Calculated properties

| Compound | Case | Functional | Remark | log10 of the molecular desorption rate constant in s⁻¹ at 250 °C |
|---|---|---|---|---|
| dried amorphous SiO2 surface exposing strained Si sites (free OH density 1.4 nm⁻²) | MoO2Cl2 adsorbed on a full inhibitor layer of butanethiol (bound by BuSH → C4H9S* + H*; 0.7 per nm²), 1.45 nm² cell | transition-state theory on rev-vdW-DF2//r2SCAN+rVV10 | not checked against measurements; one patch of a glass that a learned potential made; the slab has a lower form; with estimated vibrations | 12.7 |